Calculated properties

HSEsol predicts that Zr₂TiS₂Se₄ [No. 156] (under biaxial strain of +1% in the (0001) plane) has a computed bandgap of 0.64 eV.

EV93 predicts that PbZnTe₂ (lead zinc telluride) [No. 156] (in the unit cell of HgZnTe₂) (remark: doubtful: the gap is so narrow that the bands may be crossed or inverted) has a computed bandgap of 0.12 eV.

HSE06+D3 gives CB₄Cl₆O [No. 160] (under 0.5 GPa) a computed bandgap of 5.37 eV.

r2SCAN+D3(BJ) gives C₂H₄N₂S₂ [No. 14] a computed bandgap of 2.39 eV.

HSE06 predicts that MnCu₅P (manganese copper phosphide) [No. 123] has a computed bandgap of 0.00 eV.

HSE06 predicts that Hg₂SnS₂Te [No. 139] (under 4.5 GPa) has a computed bandgap of 0.00 eV.

HISS predicts that intermetallic Ti₂Nb₃Ru₅ [No. 123] (under +3% shear between [001] and [110]) has a computed bandgap of 0.00 eV.

HSE06 gives Ba2AlP2 [Cmc21] a computed bandgap of 0.00 eV.